First-principles data

When gaseous PMe2Ph (name: dimethyl(phenyl)phosphine) is calculated with G0W0@ωB97X-D3(BJ)//ωB97X-D3(BJ) (remark: not checked against measurements), the vertical ionization energy from occupied level 16 (counted from the HOMO, degenerate levels as one) is 22.4 eV, the vertical ionization energy from occupied level 17 (counted from the HOMO, degenerate levels as one) is 23.1 eV, the vertical ionization energy from occupied level 18 (counted from the HOMO, degenerate levels as one) is 23.5 eV, the vertical ionization energy from occupied level 19 (counted from the HOMO, degenerate levels as one) is 24.1 eV and the vertical ionization energy from occupied level 20 (counted from the HOMO, degenerate levels as one) is 26.3 eV.